Calculated properties

When a Hf atom (in C2H7HfO3; bonded to 3 O, and to 2 O of the surface) of the adsorbed product of the step O-Hf(OMe)3* + H2O → O-Hf(OH)(OMe)2* + MeOH (earlier: Hf(OMe)4 monomer binds at O-H and loses OMe as MeOH) on hydroxylated monoclinic HfO2(-111), with 2.3 terminal OH and 2.3 bridging OH per nm² (coverage 0.76 per nm²) is calculated with PBEsol ΔSCF on r2SCAN+rVV10 geometries (remark: its lab check passed, but had no case like this; the product may have lower forms; less sure for a transition metal in a compound), the core-level Hf 4f7/2 binding-energy shift (relative to the substrate's own line) is 0.17 eV. When a Hf atom (bonded to 4 I, and to 2 O of the surface) of intact adsorbed HfI4 on CH₃-terminated amorphous SiO₂ (4.1 Si-CH₃ nm⁻²) (adsorbed at a surface density of 0.69 × 10¹⁴ per cm²) is calculated with PBEsol ΔSCF on r2SCAN+rVV10 geometries (remark: not checked against measurements; one small patch, and a learned potential made the glass; at best metastable, as a reacted form is lower; less sure for a transition metal in a compound), the core-level Hf 4f7/2 binding-energy shift (relative to Hf bonded to 4 I in gaseous HfI4) is -1.56 eV.